Simulation summary

Compound & Case & Functional & Remark & Result \\
\hline
a single Co adatom at a B step (with a triangular microfacet) of Co(0001) & - & transition-state theory on r²SCAN+rVV10 with RPBE's prefactor & this method missed its lab check on barriers & edge-diffusion jump rate per path along the base of the step at 25 °C 2.7e+07 s⁻¹; edge-diffusion jump rate per path along the base of the step at 100 °C 2.6e+08 s⁻¹; edge-diffusion jump rate per path along the base of the step at 250 °C 3.5e+09 s⁻¹; edge-diffusion jump rate per path along the base of the step at 400 °C 1.5e+10 s⁻¹ \\
4H-SiC (space group P6₃mc) with 1.56% of the Si atoms replaced by As (7.6×10²⁰ cm⁻³) & periodic neutral impurity centers of 3m symmetry, pseudo-cubic site with a first shell of 4 C, pristine r2SCAN lattice vectors, non-SOC calculation & r²SCAN & not checked against measurements; another form is close in energy, and other methods may prefer it & E$_F$ − E$_C$ (rigid-band approximation, undoped host at the same electron concentration) 0.290 eV; DOS at the Fermi level in the rigid-band approximation (undoped host, same electron density) 5.7e+21 per eV per cm³ \\